Simulation summary

compound  symmetry  system  functional  remark  calculated bandgap energy [eV]  experimental value
AlGa2B3N6  R3  -  HSE06@PBE  -  3.51  -
SiO2 (silicon(IV) oxide)  Fd-3m  -  GW (G0W0@PBE)  -  8.48  SiO2 (phase not stated): band gap 9.0 eV (indirect)
ZrMo3Se3Te5  Pm  -  r2SCAN  -  0.00  -
CdFe2O4  I41/amd  +2% biaxial strain in the (001) plane  HSE06  doubtful: the step to a band edge, which was taken from another method's bands, may not hold here  2.71  CdFe2O4 (Fd-3m): band gap 2.3 eV (n-type electrode)
PtSn2ZrSe8  -  atomically thin sheet, +1.5% biaxial strain in its plane  PBEsol  -  0.30  -
S-phase Al2CuMg  -  -  LDA  -  0.00  -
Na3PAs2Cl2  Fmm2  on the lattice of Na3PAs2Br2  HSE06  -  1.24  -
CoMnBe2  Fm-3m  -  r2SCAN+rVV10  -  0.00  -
Mn3Co3GaGe  P4mm  +2% uniaxial strain along [001], other dimensions held  PBEsol  -  0.00  -
Al2Ga3ScP6  P3m1  -  PBEsol  -  1.05  -
HfPtNi2Si4  Pm  -  PBEsol  -  0.00  -
PbFCl-type zirconium oxide sulfide  -  +1% biaxial strain in the (001) plane  HSE06  -  1.71  -